Simulation summary

1. tetragonal CoRuSc6 in I4/mmm, No. 139, neutral vacancy on the Co sublattice (V_{Co}), 32-atom supercell: HSE06 (remark: doubtful) net spin moment of the cell 9.279 μB
2. tetragonal SnNi2Pu2 in P4/mbm, No. 127, Co dopant on a Ni site (Co_{Ni}), x_Co = 12.5%: PBEsol (remark: not the ground state; doubtful: differences from other cells or methods may come from unequal k-meshes, smearings or other settings) net spin moment of the cell 39.63 μB
3. 4H-SiC in P63mc, Li substituting for Si (site 1 of 2), 1 in 16: DD-RSH-CAM (remark: doubtful) net spin moment of the cell 0.500 μB, largest spin moment on one atom 0.164 μB
4. monoclinic AlSeI in C2/m, No. 12, Te dopant on an I site (Te_{I}), 1 in every 12 substituted: rVV10 net spin moment of the cell 1 μB, largest spin moment on one atom 0.371 μB
5. monoclinic sodium yttrium oxide in C2/c, No. 15, neutral H at an interstitial site (H_{i}), 32-atom supercell: r²SCAN net spin moment of the cell 1 μB, largest spin moment on one atom 0.132 μB
6. tetragonal ordered Mg0.5Hg0.25Zn0.25Se in I-42m, No. 121, Cu dopant on a Mg site (Cu_{Mg}), 1 in every 8 substituted: TASK net spin moment of the cell 1 μB, largest spin moment on one atom 0.351 μB
7. cubic TlMgF3 in Pm-3m, No. 221, neutral vacancy on the Tl sublattice (V_{Tl}), 40-atom supercell: HLE16 (remark: doubtful) net spin moment of the cell 0.413 μB, largest spin moment on one atom 0.073 μB
8. Cs2Pd2CoS4 in Fmmm, neutral Cs vacancy, 36-atom cell: PBEsol net spin moment of the cell 5 μB, largest spin moment on one atom 1.137 μB
9. Ba5Bi2O2 in P4/mmm, Se substituting for Bi (12-fold site), 1 in 8: r²SCAN (remark: doubtful: the moment doesn't fit the electron count, so bands are partly filled on this k-mesh) net spin moment of the cell 0.750 μB, largest spin moment on one atom 0.021 μB
10. monoclinic CsAsH in C2/m, No. 12, Si dopant on an As site (Si_{As}), 1 in every 12 substituted: r2SCAN+D3(BJ)-ATM net spin moment of the cell 1 μB, largest spin moment on one atom 0.061 μB
11. ilmenite-type zinc metatitanate in R-3, No. 148, Ni dopant on a Zn site (Ni_{Zn}), 1 in every 8 substituted: r²SCAN net spin moment of the cell 2 μB, largest spin moment on one atom 1.667 μB
12. cubic silver tetracyanoborate in P-43m, No. 215, Lu dopant on an Ag site (Lu_{Ag}), 1 in every 4 substituted: r2SCAN+D3(BJ) net spin moment of the cell 2 μB
13. rhombohedral Y4Ba3O9 in R3, No. 146, Pt dopant on an Y site (Pt_{Y}) (site 2 of 4), 1 in every 8 substituted: r2SCAN+D3(BJ)-ATM net spin moment of the cell 1 μB, largest spin moment on one atom 0.467 μB
14. orthorhombic WCaSr2N4 in Pmn2_1, No. 31, Nb dopant on a W site (Nb_{W}), 1 in every 4 substituted: vdW-DF-C09 (remark: doubtful: the moment doesn't fit the electron count, so bands are partly filled on this k-mesh) net spin moment of the cell 0.647 μB, largest spin moment on one atom 0.208 μB
15. tetragonal yttrium oxytungstate in P4_2/mnm, No. 136, Nb dopant on a W site (Nb_{W}), 1 in every 4 substituted: PBEsol (remark: doubtful) net spin moment of the cell 0.182 μB, largest spin moment on one atom 0.037 μB
16. monoclinic SnFeLaSrO6 in Pc, No. 7, Mn dopant on a Fe site (Mn_{Fe}), 1 in every 4 substituted: AM05 (remark: not the ground state; doubtful: the moment doesn't fit the electron count, so bands are partly filled on this k-mesh) net spin moment of the cell 18.64 μB, largest spin moment on one atom 3.873 μB
17. triclinic Y6Sb2As3Te in P-1, No. 2, Mo dopant on a Sb site (Mo_{Sb}), 1 in every 6 substituted: PBEsol (remark: doubtful) net spin moment of the cell 0.842 μB
18. monoclinic Cd4Mg3S6Se in Cm, No. 8, neutral vacancy on the Cd sublattice (V_{Cd}) (site 4 of 4), 28-atom supercell: DD-r2SCANH net spin moment of the cell 1.999 μB
19. epsilon-tantalum(III) nitride in P-62m, No. 189, Cr dopant on a Ta site (Cr_{Ta}) (6-fold site), x_Cr = 16.7%: HISS (remark: doubtful: the cells may differ in a second way, such as a distortion that only some of them made, so their differences needn't come from the stated change) net spin moment of the cell 1.26 μB, largest spin moment on one atom 2.306 μB
20. triclinic S4O15I2 in P1, No. 1, Se dopant on an I site (Se_{I}) (site 1 of 2), x_Se = 16.7%: LDA net spin moment of the cell 1 μB
21. pyrite-type tin(IV) oxide in Pa-3, No. 205, Ir dopant on a Sn site (Ir_{Sn}), 1 in every 8 substituted: PBEsol+SOC (remark: doubtful: the moment doesn't fit the electron count, so bands are partly filled on this k-mesh) net spin moment of the cell 0.757 μB, largest spin moment on one atom 0.439 μB, largest orbital moment on one atom, in size 0.296 μB
22. Ca6TiO8 in Fm-3m, neutral Ca vacancy, 30-atom cell: WC (remark: doubtful: the moment doesn't fit the electron count, so bands are partly filled on this k-mesh) net spin moment of the cell 1.897 μB, largest spin moment on one atom 0.334 μB
23. CaMg6VO8 in P4/mmm, neutral Mg vacancy (site 2 of 3), 32-atom cell: r²SCAN net spin moment of the cell 4 μB, largest spin moment on one atom 1.604 μB
24. rhombohedral MnHgO3 in R-3, No. 148, neutral vacancy on the Hg sublattice (V_{Hg}), 40-atom supercell: r2SCAN+rVV10 net spin moment of the cell 1.992 μB, largest spin moment on one atom 2.608 μB